* Ti$_4$Co$_2$AgIn$_4$ (No. 10): SevenNet-l3i5 (machine-learned potential) lowest optical phonon at the zone centre (negative if imaginary) 44.36 cm⁻¹
* Ba$_2$PtCuSb$_2$ (No. 187): HSE06 lowest optical phonon at the zone centre (negative if imaginary) 45.64 cm⁻¹
* C3H5AuClN (P21/m), at 1 GPa: MACE-MPA-0+D3(BJ) (machine-learned potential) lowest optical phonon at the zone centre (negative if imaginary) 34.64 cm⁻¹
* MgAu$_2$SiSe$_4$ (No. 121): PBEsol lowest optical phonon at the zone centre (negative if imaginary) -29.51 cm⁻¹
* YZr$_4$TiGe$_4$ (No. 83): PBEsol lowest optical phonon at the zone centre (negative if imaginary) 112.9 cm⁻¹
* KCeRu2O6 (P4/mmm): SevenNet-l3i5 (machine-learned potential) lowest optical phonon at the zone centre (negative if imaginary) -38.03 cm⁻¹
* IrCu$_4$Al$_5$ (No. 12): PBEsol lowest optical phonon at the zone centre (negative if imaginary) 90.24 cm⁻¹
* TiMo$_2$Ni (No. 166): PET-OMat-S (machine-learned potential) lowest optical phonon at the zone centre (negative if imaginary) -104.7 cm⁻¹